{"compound": "BaSrHf2O6", "space_group": "P4/mmm", "system": "P4/mmm order with 67% unlike pairs", "method": "SevenNet-l3i5 (machine-learned potential)", "ΔE relative to the P4/mmm ordered structure (33% unlike pairs) [meV/atom]": 2.180}
{"compound": "ScBa2BiO6", "space_group": "Fm-3m, No. 225", "system": "P4/mmm chemical order, 100% hetero-pairs", "method": "r2SCAN+rVV10", "remark": "doubtful: it includes the strain energy of another functional's geometry", "ΔE relative to the P4/mmm ordered structure (33% unlike pairs) [meV/atom]": -61.62}